Simulation summary

Calculations on the reaction producing In(OH)₂(NH₂)(H₂O) plus In(OH)₃(H₂O) from In(OH)₂(OIn(OH)₂(H₂O))(H₂O) and NH₃ in aqueous medium (undissociated solutes at 1 mol L⁻¹ in pure water, no explicit solvent molecules) with r²SCAN-D4/SMD//B3LYP-D4 (remark: checked against only a few measurements) yield a Gibbs free energy of reaction at 25 °C of 3.2 kJ/mol. With DLPNO-CCSD(T)/CBS//B3LYP-D4 plus ωB97M-V/SMD solvation, we obtain for the reaction producing Ga(OH)₃(H₂O) plus InF(OH)₂(H₂O) from In(OH)₂(OGa(OH)₂(H₂O))(H₂O) and HF in aqueous medium (undissociated solutes at 1 mol L⁻¹ in pure water, no explicit solvent molecules) (remark: checked against only a few measurements; the continuum hydrates HF too weakly) a Gibbs free energy of reaction at 25 °C of -8.9 kJ/mol. With ωB97M-V/C-PCM//B3LYP-D4, we obtain for HCl + Ge(OH)₂(OGeH₃)₂ → GeH₃(OH) + GeCl(OH)₂(OGeH₃) (in water) (undissociated solutes at 1 mol L⁻¹ in pure water, no explicit solvent molecules) (remark: checked against only a few measurements) a Gibbs free energy of reaction at 25 °C of -25.7 kJ/mol. Calculations on the aqueous reaction H2O + H16Si10 (SMILES [SiH2]1[SiH]2[SiH2][SiH]3[SiH2][SiH]1[SiH2][SiH]([SiH2]2)[SiH2]3) → H18OSi10 (SMILES O[SiH]1[SiH2][SiH]2[SiH2][SiH]([SiH3])[SiH2][SiH]([SiH2]1)[SiH2]2) (undissociated molecules at 1 mol/L in pure water, no explicit solvent) with r²SCAN-D4/SMD//B3LYP-D4 (remark: checked against only a few measurements) yield a Gibbs free energy of reaction at 25 °C of -17.6 kJ/mol. Calculations on H₂O₂ + SiH₂(OH)(SnH₃) → H₂O + SiH₂(OH)(OSnH₃) (in water) (undissociated solutes at 1 mol L⁻¹ in pure water, no explicit solvent molecules) with LC-ωPBE-D3(BJ)/SMD//B3LYP-D4 (remark: checked against only a few measurements) yield a Gibbs free energy of reaction at 25 °C of -452.5 kJ/mol. Calculations on the aqueous reaction H2O2 + Si(GeH3)(SiH3)2(SiH2OH) → H2O + Si(GeH3)(SiH3)2(OSiH2OH) (undissociated molecules at 1 mol/L in pure water, no explicit solvent) with DLPNO-CCSD(T)/CBS//B3LYP-D4 plus ωB97M-V/SMD solvation (remark: checked against only a few measurements) yield a Gibbs free energy of reaction at 25 °C of -506.7 kJ/mol. Calculations on the aqueous reaction H2O + Sn(OH)3(OSnF(OH)2) → SnF(OH)3 + Sn(OH)4 (undissociated molecules at 1 mol/L in pure water, no explicit solvent) with LC-ωPBE-D3(BJ)/SMD//B3LYP-D4 (remark: checked against only a few measurements) yield a Gibbs free energy of reaction at 25 °C of -7.5 kJ/mol. With DLPNO-CCSD(T)/CBS//B3LYP-D4 plus ωB97M-V/SMD solvation, we obtain for Si(CH₃)₃(NHSi(OH)₃) + H₂O → Si(CH₃)₃(NH₂) + Si(OH)₄ (in water) (undissociated solutes at 1 mol L⁻¹ in pure water, no explicit solvent molecules) (remark: checked against only a few measurements) a Gibbs free energy of reaction at 25 °C of -35.7 kJ/mol. Calculations on the reaction H₂O + [Si(O)(OH)₂(OSiH₃)]⁻ → SiH₃(OH) + [Si(O)(OH)₃]⁻ in aqueous solution (undissociated solutes at 1 mol L⁻¹ in pure water, no explicit solvent molecules) with ωB97M-V/SMD//B3LYP-D4 (remark: checked against only a few measurements) yield a Gibbs free energy of reaction at 25 °C of 6.8 kJ/mol and an electronic reaction energy of 21.6 kJ/mol. Calculations on the aqueous reaction CH3C(O)OOH + H16OSi10 (SMILES O[SiH]1[SiH]2[SiH2][SiH]3[SiH2][SiH]([SiH2]2)[SiH2][SiH]1[SiH2]3) → CH3COOH + H16O2Si10 (SMILES O[SiH]1O[SiH]2[SiH2][SiH]3[SiH2][SiH]([SiH2]2)[SiH2][SiH]1[SiH2]3) (undissociated solutes at 1 mol L⁻¹ in pure water, no explicit solvent molecules) with PBE0-D3(BJ)/SMD//B3LYP-D4 (remark: checked against only a few measurements) yield a Gibbs free energy of reaction at 25 °C of -473.2 kJ/mol. Calculations on H₂O + Si(OSiH₃)₄ → SiH₃(OH) + Si(OH)(OSiH₃)₃ (in water) (undissociated solutes at 1 mol L⁻¹ in pure water, no explicit solvent molecules) with LC-ωPBE-D3(BJ)/SMD//B3LYP-D4 (remark: checked against only a few measurements) yield a Gibbs free energy of reaction at 25 °C of 10.4 kJ/mol. With PBE0-D3(BJ)/SMD//B3LYP-D4, we obtain for HF + Sn(OH)₃(OSi(OH)₃) → SiF(OH)₃ + Sn(OH)₄ (in water) (undissociated solutes at 1 mol L⁻¹ in pure water, no explicit solvent molecules) (remark: checked against only a few measurements; the continuum hydrates HF too weakly) a Gibbs free energy of reaction at 25 °C of -38.7 kJ/mol. With DLPNO-CCSD(T)/CBS//B3LYP-D4 plus ωB97M-V/SMD solvation, we obtain for CH₃C(O)OOH + Si(OH)₃(SiH₃) → CH₃COOH + Si(OH)₃(OSiH₃) (in water) (undissociated solutes at 1 mol L⁻¹ in pure water, no explicit solvent molecules) (remark: checked against only a few measurements) a Gibbs free energy of reaction at 25 °C of -558.4 kJ/mol. With DLPNO-CCSD(T)/CBS//B3LYP-D4 plus ωB97M-V/SMD solvation, we obtain for H₂O + Si(OH)(NHSiH₃)₃ → SiH₃(NH₂) + Si(OH)₂(NHSiH₃)₂ (in water) (undissociated solutes at 1 mol L⁻¹ in pure water, no explicit solvent molecules) (remark: checked against only a few measurements) a Gibbs free energy of reaction at 25 °C of -36.4 kJ/mol. With LC-ωPBE-D3(BJ)/SMD//B3LYP-D4, we obtain for HCl + SiF₂(SiH₃)₂ → SiF₂Cl(SiH₃) + SiH₄ (in water) (undissociated solutes at 1 mol L⁻¹ in pure water, no explicit solvent molecules) (remark: checked against only a few measurements) a Gibbs free energy of reaction at 25 °C of -102.3 kJ/mol. Calculations on H₂O + Si(OH)₃(OGa(OH)₂(H₂O)) → Si(OH)₄ + Ga(OH)₃(H₂O) (in water) (undissociated solutes at 1 mol L⁻¹ in pure water, no explicit solvent molecules) with ωB97M-V/C-PCM//B3LYP-D4 (remark: checked against only a few measurements) yield a Gibbs free energy of reaction at 25 °C of 16.5 kJ/mol. Calculations on HF + Ga(OH)₂(NH₂)(H₂O) → NH₃ + GaF(OH)₂(H₂O) (in water) (undissociated solutes at 1 mol L⁻¹ in pure water, no explicit solvent molecules) with ωB97M-V/SMD//B3LYP-D4 (remark: checked against only a few measurements; the continuum hydrates HF too weakly) yield a Gibbs free energy of reaction at 25 °C of -1.8 kJ/mol and an electronic reaction energy of 3.5 kJ/mol. Calculations on Si(OH)(CH₃)₂(OSi(OH)₃) + HF → SiF(OH)(CH₃)₂ + Si(OH)₄ (in water) (undissociated solutes at 1 mol L⁻¹ in pure water, no explicit solvent molecules) with ωB97M-V/SMD//B3LYP-D4 (remark: checked against only a few measurements; the continuum hydrates HF too weakly) yield a Gibbs free energy of reaction at 25 °C of -39.1 kJ/mol and an electronic reaction energy of -28.6 kJ/mol. Calculations on the aqueous reaction C6H15FSi4 (SMILES F[Si]12C[SiH]3C[SiH](C[SiH](C3)C1)C2) + H2O → C6H17FOSi4 (SMILES C[SiH]1C[SiH]2C[SiH](C1)C[Si](O)(F)C2) (undissociated solutes at 1 mol L⁻¹ in pure water, no explicit solvent molecules) with PBE0-D3(BJ)/SMD//B3LYP-D4 (remark: checked against only a few measurements) yield a Gibbs free energy of reaction at 25 °C of -53.9 kJ/mol. With r²SCAN-D4/SMD//B3LYP-D4, we obtain for the aqueous reaction H3PO4 + SiF3(OH) → H2O + SiF3(OP(O)(OH)2) (undissociated molecules at 1 mol/L in pure water, no explicit solvent) (remark: checked against only a few measurements) a Gibbs free energy of reaction at 25 °C of 24.9 kJ/mol. With ωB97M-V/SMD//B3LYP-D4, we obtain for HF + SiH(OSiH₃)₃ → SiHF(OSiH₃)₂ + SiH₃(OH) (in water) (undissociated solutes at 1 mol L⁻¹ in pure water, no explicit solvent molecules) (remark: checked against only a few measurements; the continuum hydrates HF too weakly) a Gibbs free energy of reaction at 25 °C of -27.5 kJ/mol and an electronic reaction energy of -21.6 kJ/mol. With DLPNO-CCSD(T)/CBS//B3LYP-D4 plus ωB97M-V/SMD solvation, we obtain for CH₃C(O)OOH + SiH₂(OH)(SiH₂PH₂) → CH₃COOH + SiH₂(OH)(OSiH₂PH₂) (in water) (undissociated solutes at 1 mol L⁻¹ in pure water, no explicit solvent molecules) (remark: checked against only a few measurements) a Gibbs free energy of reaction at 25 °C of -545.1 kJ/mol. With ωB97M-V/SMD//B3LYP-D4, we obtain for H₂O₂ + Si(OH)(SiH₃)₃ → Si(OH)(OOH)(SiH₃)₂ + SiH₄ (in water) (undissociated solutes at 1 mol L⁻¹ in pure water, no explicit solvent molecules) (remark: checked against only a few measurements) a Gibbs free energy of reaction at 25 °C of -83.7 kJ/mol and an electronic reaction energy of -80.3 kJ/mol. Calculations on H₂O + Ta(O)(OH)₂(NHTa(O)(OH)₂) → Ta(O)(OH)₂(NH₂) + Ta(O)(OH)₃ (in water) (undissociated solutes at 1 mol L⁻¹ in pure water, no explicit solvent molecules) with PBE0-D3(BJ)/SMD//B3LYP-D4 (remark: checked against only a few measurements) yield a Gibbs free energy of reaction at 25 °C of -42.7 kJ/mol.